First-principles data

Within r2SCAN+rVV10, a sheet of VSeTe (+3% uniaxial strain along a shortest lattice vector) is found to have a net magnetization of 0.33 μB per atom.

Within SevenNet-0+D3(BJ) (machine-learned potential), theta-Al2O3 (C2/m) (-3% biaxial strain in the (001) plane) is found to have a strain energy of 17.35 meV per atom and a mean in-plane stress σ_∥ (positive = tensile) of -9.257 GPa.

Within HSE06, TiHfO₄ (Cmmm) (fixed GeHfO₄ cell) is found to have a theoretical VBM–CBM gap of 3.69 eV. When TiHfO4 (orthorhombic, Pbcn) is measured, the optical gap is 3.42 eV (film, annealed, indirect allowed transition, XPS Hf:Ti 0.38:0.62, optical absorption).

Within PET-OMat-S+D3(BJ) (machine-learned potential), Cs₃LiGe₄ (Pnma) is found to have an arithmetic mean of the Voigt and Reuss shear moduli of 6.46 GPa, a polycrystalline Young's modulus (Hill) of 16.91 GPa, a Poisson's ratio (Hill) of 0.309, a v_L (polycrystal) of 2.357 km s⁻¹, a polycrystalline transverse sound velocity of 1.239 km s⁻¹ and a Debye temperature Θ_D from the average sound velocity of 126.9 K.

GeZr₃O₈ (R3̄m) was studied in PBEsol, where its formation energy per atom equals -2.88 eV atom⁻¹.

Within GW (G0W0 from PBE), CaTiO₃ (Pm3̄m) (fixed PbTiO₃ cell) is found to have a theoretical VBM–CBM gap of 3.17 eV. Experiment gives unstrained CaTiO3 (Pnma) a band gap of 3.6 eV (approximate).

Within SevenNet-l3i5 (machine-learned potential), RuIrCuAl (P4mm) is found to have an elastic constant C44 of 106.4 GPa, a Poisson's ratio (Hill) of 0.364, a v_L (polycrystal) of 5.026 km s⁻¹, a polycrystalline transverse sound velocity of 2.325 km s⁻¹ and a Debye temperature Θ_D from the average sound velocity of 327.2 K.

In₂TeSe (Cm) (-2.4% [100] uniaxial strain, lateral dimensions fixed) was studied in MACE-MPA-0+D3(BJ) (machine-learned potential), where its strain energy equals 3.323 meV per atom and its uniaxial stress σ (positive in tension) equals -1.378 GPa.

Within PET-OMat-S (machine-learned potential), Co5Ni3SiGe3 (P3m1) (at 8 GPa) is found to have a volume of 11.0 Å³ per atom.

Y₃Sc₂InN₆ (Pm) (shear strain of +5.4% between the [100] and [010] directions) was studied in PBE, where its direction-averaged hole mass m_h (harmonic mean) equals 0.445 mₑ.

LiScN2F2 (P21/c) was studied in PBE, where its volume equals 12.1 Å³ per atom.

GeTiO₄ (P2₁) was studied in PBE, where its theoretical VBM–CBM gap equals 4.01 eV.